formula & space group & theory & result \\
\hline
Rh₅Zn & Cmmm & r²SCAN & interband ε2 (3 eV) 14; interband ε2 (5 eV) 5.4 \\
LaGaP & C2/m & r2SCAN+rVV10 & interband ε2 (3 eV) 9.9; interband ε2 (5 eV) 9.1 \\
Ag₂MgSrZn₂ & P-3m1 & r²SCAN & interband ε2 (0.5 eV) 33; interband ε2 (0.75 eV) 19; interband ε2 (1 eV) 22; interband ε2 (1.25 eV) 24; interband ε2 (1.5 eV) 14; interband ε2 (2 eV) 9.2 \\
Ga₅Sr₂Zn & Cmcm & r²SCAN & interband ε2 (3 eV) 18; interband ε2 (5 eV) 5.0 \\
AuC₂GaHf₄ & P-6m2 & r²SCAN & interband ε2 (0.5 eV) 30; interband ε2 (0.75 eV) 36; interband ε2 (1 eV) 32; interband ε2 (1.25 eV) 21; interband ε2 (1.5 eV) 21; interband ε2 (2 eV) 13 \\
CaAgZn & Ima2 & r²SCAN & interband ε2 (0.5 eV) 87; interband ε2 (0.75 eV) 58; interband ε2 (1 eV) 30; interband ε2 (1.25 eV) 32; interband ε2 (1.5 eV) 22; interband ε2 (2 eV) 14 \\
C₂ScSn₂Ti₃ & P3m1 & r²SCAN & interband ε2 (0.5 eV) 51; interband ε2 (0.75 eV) 39; interband ε2 (1 eV) 28; interband ε2 (1.25 eV) 19; interband ε2 (1.5 eV) 19; interband ε2 (2 eV) 19 \\
AlCu₂Pd₆ & Fmmm & r²SCAN & interband ε2 (0.5 eV) 36; interband ε2 (0.75 eV) 30; interband ε2 (1 eV) 29; interband ε2 (1.25 eV) 27; interband ε2 (1.5 eV) 24; interband ε2 (2 eV) 16 \\
Ba2ZnSn3 & Pmm2 & r²SCAN & interband ε2 (0.5 eV) 32; interband ε2 (0.75 eV) 16; interband ε2 (1 eV) 16; interband ε2 (1.25 eV) 13; interband ε2 (1.5 eV) 15; interband ε2 (2 eV) 19 \\
SrPd4Si12 & Im-3 & r²SCAN & interband ε2 (0.5 eV) 131; interband ε2 (0.75 eV) 68; interband ε2 (1 eV) 44; interband ε2 (1.25 eV) 32; interband ε2 (1.5 eV) 21; interband ε2 (2 eV) 21 \\
CuIn₅Pd₆ & Immm & r²SCAN & interband ε2 (0.5 eV) 50; interband ε2 (0.75 eV) 18; interband ε2 (1 eV) 7.5; interband ε2 (1.25 eV) 4.0; interband ε2 (1.5 eV) 2.7; interband ε2 (2 eV) 4.6 \\
Ho₂PbPd₂ & P4/mbm & r²SCAN & interband ε2 (0.5 eV) 48; interband ε2 (0.75 eV) 45; interband ε2 (1 eV) 41; interband ε2 (1.25 eV) 24; interband ε2 (1.5 eV) 18; interband ε2 (2 eV) 18 \\
ScTaCr4 & F-43m & r²SCAN & interband ε2 (3 eV) 18; interband ε2 (5 eV) 9.2 \\
Y5ScAs6 & C2/m & r²SCAN & interband ε2 (3 eV) 10; interband ε2 (5 eV) 9.4 \\
LaNiAuGa2 & P4/nmm & r²SCAN & interband ε2 (0.5 eV) 93; interband ε2 (0.75 eV) 48; interband ε2 (1 eV) 34; interband ε2 (1.25 eV) 24; interband ε2 (1.5 eV) 19; interband ε2 (2 eV) 16 \\
Ga₁₀La₃Ni & Pmmm & r²SCAN & interband ε2 (0.5 eV) 38; interband ε2 (0.75 eV) 33; interband ε2 (1 eV) 32; interband ε2 (1.25 eV) 33; interband ε2 (1.5 eV) 27; interband ε2 (2 eV) 23 \\
ordered BaIn₂.₅Ga₁.₅ & P-4m2 & r²SCAN & interband ε2 (0.5 eV) 53; interband ε2 (0.75 eV) 38; interband ε2 (1 eV) 27; interband ε2 (1.25 eV) 30; interband ε2 (1.5 eV) 29; interband ε2 (2 eV) 26 \\
GeHfRh & Pnma & r²SCAN & interband ε2 (3 eV) 16; interband ε2 (5 eV) 9.4 \\
diindium selenide & P6₃/mmc & r2SCAN+rVV10 & interband ε2 (3 eV) 15; interband ε2 (5 eV) 7.8 \\
Cu₂ScSn₂Zr & P3m1 & r²SCAN & interband ε2 (0.5 eV) 14; interband ε2 (0.75 eV) 17; interband ε2 (1 eV) 21; interband ε2 (1.25 eV) 20; interband ε2 (1.5 eV) 22; interband ε2 (2 eV) 22 \\
Ni₂P₂Zr & I4/mmm & r²SCAN & interband ε2 (3 eV) 14; interband ε2 (5 eV) 7.8 \\
PSU₂ & R-3m & r²SCAN & interband ε2 (0.5 eV) 31; interband ε2 (0.75 eV) 22; interband ε2 (1 eV) 17; interband ε2 (1.25 eV) 14; interband ε2 (1.5 eV) 11; interband ε2 (2 eV) 7.8 \\
Pd5Cu7 & C2/m & r²SCAN & interband ε2 (3 eV) 10; interband ε2 (5 eV) 5.9 \\
Ga₄LaPt₂Rh & R-3m & r²SCAN & interband ε2 (0.5 eV) 20; interband ε2 (0.75 eV) 44; interband ε2 (1 eV) 49; interband ε2 (1.25 eV) 29; interband ε2 (1.5 eV) 19; interband ε2 (2 eV) 14 \\